formula  space group  theory  remark  heat of formation [eV/atom]
CuRh2Al4  Cmmm  HSE06  doubtful: it includes the strain energy of another functional's geometry  -0.85
rhombohedral TaLuC2  R-3m, rhombohedral  HSE06  -  -0.70
orthorhombic AgYCaTe3  Cmcm, orthorhombic  BEEF-vdW  -  -1.14
L21 InPt2Sc  -  SevenNet-0 (machine-learned potential)  -  -0.93
monoclinic Nb2Zr2CN  P2/m, monoclinic  SG4  -  -0.91
stannite Ag2CdGeSe4  I-42m  GGA-PBEsol  -  -0.26
hexagonal Cd2Sc  P6/mmm, hexagonal  r²SCAN  -  -0.28
monoclinic CdPb2SeSTe  Cm, monoclinic  MACE-MPA-0 (machine-learned potential)  -  -0.47
hexagonal In2RuZr6  P-62m, hexagonal  GGA-PBEsol  -  -0.33
rhombohedral GaP3  R-3m, rhombohedral  optB88-vdW  doubtful: it includes the strain energy of another functional's geometry  -0.10
tetragonal Al2Ti2Zr  P4/mbm, tetragonal  HSE06  -  -0.35
orthorhombic W2SiGe3  Amm2, orthorhombic  WC  -  -0.10